| crystal | system | method | remark | result |
|---|---|---|---|---|
| bare W(110) surface | reaction Ta(NMe2)5 → Ta(NMe2)4* + NMe2* (Ta(NMe2)5 = pentakis(dimethylamido)tantalum) at a full inhibitor layer of aniline (bound by aniline → C6H6N* + ½ H2; 2.0 per nm²), less one molecule per cell,, surface cell area 1.48 nm², p = 10 Pa | transition-state theory on r²SCAN+rVV10 | not checked against measurements; a lower path may exist; a product has no bond to the surface, and might desorb; with estimated vibrations | lg(k_rev/s⁻¹), T = 250 °C 3.4 |
| bare TiN(100) slab | reaction RuO4 → RuO3* + O* at a full inhibitor layer of butylamine (bound by BuNH2 → C4H10N* + ½ H2; 5.6 per nm²), surface cell area 1.78 nm², p = 10 Pa | transition-state theory on optB88-vdW//r²SCAN+rVV10 | not checked against measurements; an unconfirmed saddle; other bonds change too; the inhibitors move aside, over an unknown barrier; with estimated vibrations | lg(k_rev/s⁻¹), T = 250 °C 11.6; log10 of the fraction of impinging molecules that react at 250 °C 0.0 |
| bare Ru(0001) | reaction HfCpCl3 → Hf(C5H5)Cl2* + Cl* (HfCpCl3 = trichloro(cyclopentadienyl)hafnium) at a full inhibitor layer of aniline (bound by aniline → C6H6N* + ½ H2; 1.9 per nm²), less one molecule per cell,, 1.57 nm² cell, gas at 10 Pa | transition-state theory on r²SCAN+rVV10 | not checked against measurements; an unconfirmed saddle; with estimated vibrations | lg(k_rev/s⁻¹), T = 250 °C 9.3; log10 of the one-way (forward) rate per site in s⁻¹ at 250 °C, with no reverse reaction 4.1 |
| amorphous HfO2 with 6.7 OH/nm² | reaction [C4H10O3P]H* + Hf(OtBu)4 → [C4H10O3P]Hf(OtBu)3* + tBuOH (Hf(OtBu)4 = tetrakis(tert-butoxo)hafnium) at a full inhibitor layer of butylphosphonic acid (bound by BuPO3H2 + OH* → PC4H10O3* + H2O; 3.3 per nm²), surface cell area 1.19 nm², p = 10 Pa | transition-state theory on HSE06-D3(BJ)//r²SCAN+rVV10 | not checked against measurements; one patch of a glass that a learned potential made; with estimated vibrations | lg(k_rev/s⁻¹), T = 250 °C 10.7; log10 of the fraction of impinging molecules that react at 250 °C -15.6 |
| amorphous Al2O3 with 7.2 OH/nm² | reaction O-H* + Mo(NtBu)2(NMe2)2 → O-Mo(NtBu)2(NMe2)* + HNMe2 (Mo(NtBu)2(NMe2)2 = bis(tert-butylimido)bis(dimethylamido)molybdenum) at a full inhibitor layer of acetylacetone (enol) (bound by Hacac + OH* → C5H7O2* + H2O; 3.6 per nm²), surface cell area 1.11 nm², p = 10 Pa | transition-state theory on optB88-vdW//r²SCAN+rVV10 | not checked against measurements; a surface atom is drawn up, over an unknown barrier; an unconfirmed saddle; one patch of a glass that a learned potential made; the slab has a lower form; with estimated vibrations | lg(k_rev/s⁻¹), T = 250 °C 9.4; log10 of the fraction of impinging molecules that react at 250 °C -13.3 |
| bare Mo(110) surface | reaction MoO2Cl2 → MoOCl2* + O* at a full inhibitor layer of pyrrole (bound by pyrrole → C4H4N* + ½ H2; 4.6 per nm²), surface cell area 1.54 nm², p = 10 Pa | transition-state theory on optB88-vdW//r²SCAN+rVV10 | not checked against measurements; from a constrained structure, not a true saddle; includes a rearrangement of the surface; the inhibitors move aside, over an unknown barrier; the top may be a constrained point on the way into the layer; with estimated vibrations | lg(k_rev/s⁻¹), T = 400 °C 3.4 |